Computed values

Within r2SCAN, the (0001) surface of CaAg2Te2 in P-3m1 is found to have a γ_surf of 0.34 J/m².
A (110) slab of cubic AgAl₅S₈ in F-43m was studied in r2SCAN, where its γ_surf equals 0.63 J/m².
A (12-32) slab of rhombohedral W₇Mo in R-3m was studied in r2SCAN, where its γ_surf equals 3.64 J/m².
A (210) slab of double perovskite Ba₂ZnMoO₆ was studied in r2SCAN, where its γ_surf equals 0.98 J/m².
A (210) slab of α-LiMgP was studied in r2SCAN (remark: perhaps lowered by a distortion), where its γ_surf equals 0.14 J/m².
Within r2SCAN, a (113) slab of orthorhombic potassium chlorite in Cmcm is found to have a γ_surf of 0.01 J/m².
A (211) slab of cubic polonium(IV) oxide in Fm-3m was studied in r2SCAN (remark: perhaps lowered by a distortion), where its γ_surf equals 0.60 J/m².
Within r2SCAN+rVV10, a (100) slab of sulvanite (Cu₃VS₄) is found to have a γ_surf of 0.71 J/m².
Within r2SCAN, a (1-31) slab of triclinic Hf₇ZrO₁₆ in P-1 is found to have a γ_surf of 1.45 J/m².
A (10-10) slab of trigonal Pt₂In₃ in P-3m1 was studied in r2SCAN, where its γ_surf equals 1.02 J/m².
A (11-3) slab of monoclinic double perovskite Sr₂CaMoO₆ was studied in r2SCAN, where its γ_surf equals 1.04 J/m².
Within r2SCAN, a (100) slab of tetragonal Y₂Ru in I4/mcm is found to have a γ_surf of 0.90 J/m².
Within r2SCAN, the (10-11) surface of Ba3Ti3O6(BO3)2 in P-62m is found to have a γ_surf of 0.93 J/m².
Within r2SCAN+rVV10, a (110) slab of suolunite (Ca₂Si₂O₅(OH)₂·H₂O) is found to have a γ_surf of 0.83 J/m².
Within r2SCAN, a (11-1) slab of monoclinic Mg₂Ni₇ in C2/m is found to have a γ_surf of 1.91 J/m².
A (100) slab of monoclinic Cd₂Ge₂As₃P in C2 was studied in r2SCAN, where its γ_surf equals 0.69 J/m².
Within r2SCAN, a (101) slab of anti-K2NiF4-type Ba₄Sb₂O is found to have a γ_surf of 0.51 J/m².
A (120) slab of triclinic Fe₂Co₁₃ in P-1 was studied in r2SCAN, where its γ_surf equals 2.43 J/m².
The (11-20) surface of Ti3MoGa2 in P-3m1 was studied in r2SCAN, where its γ_surf equals 2.22 J/m².
Within r2SCAN, a (311) slab of MgCu2-type ScNi₂ (without spin polarization) is found to have a γ_surf of 2.06 J/m².
Within r2SCAN, the (01-15) surface of Mn3Pd5Sn2 in R-3m is found to have a γ_surf of 1.37 J/m².
Within r2SCAN+rVV10, a (101) slab of tetragonal Ga₄SnSb₂Se in I-42m is found to have a γ_surf of 0.72 J/m².
The (103) surface of SrNi2GeAs in I4mm (no spin) was studied in r2SCAN, where its γ_surf equals 0.78 J/m².
Within r2SCAN, a (100) slab of NaCl-type lithium hydride is found to have a γ_surf of 0.37 J/m².